First-principles data

[r2SCAN+U] AlVO3 (space group R-3) (remark: the magnetic order is undecided): net magnetization = 0.00 μB/atom
[r2SCAN+U] Mg8Mn3O11 (space group R-3m) (remark: without scattering by spins): κL along a at 300 K (BTE, r2SCAN+U) = 14.12 W/(m·K), b-axis κL at 300 K from the phonon BTE with r2SCAN+U = 14.12 W/(m·K), r²SCAN+U Boltzmann transport lattice thermal conductivity κ_lat along [001] at 300 K = 8.77 W/(m·K), largest principal value of the r2SCAN+U BTE lattice thermal conductivity tensor at 300 K = 14.12 W/(m·K), average κL at 300 K without isotope scattering (r2SCAN+U, phonon BTE) = 12.82 W/(m·K)
[HSE06] TaNbO5 (space group No. 62): calculated minimum direct band gap = 3.94 eV
[r2SCAN, from the optical spectrum] PrRh6P4 (space group No. 174): free-carrier plasma energy = 2.25 eV
[HSE06] BaAu2SnS4 (space group No. 23): calculated minimum direct band gap = 1.85 eV
[Boltzmann equation in PET-MAD, on a structure that the potential relaxed and DFT didn't] NaGeTe2 (space group P-1), temperature: 300: relative weight of the Wigner coherence term in κ_lat at 300 K (BTE with an ML interatomic potential) = 13.35 %, 4-phonon scattering normalised by total scattering for heat-transporting modes at 300 K (phonon Boltzmann equation, MLFF) = 13.9 %, Λ at κ_cum/κL = 0.5 (MLP-based phonon BTE, 300 K) = 17.1 nm, a-axis lattice thermal conductivity at 300 K (BTE, machine-learned potential) = 0.51 W/(m·K), lattice thermal conductivity along the b axis at 300 K from the Boltzmann transport equation with a machine-learning potential = 0.65 W/(m·K), lattice thermal conductivity along the c axis at 300 K (BTE, MLIP) = 0.90 W/(m·K)
[HSE06] 1T-PtS2 (space group No. 164): calculated minimum direct band gap = 1.40 eV
[r2SCAN] KC2O2N5 (space group No. 14): shear elastic modulus = 7 GPa, elastic modulus = 19 GPa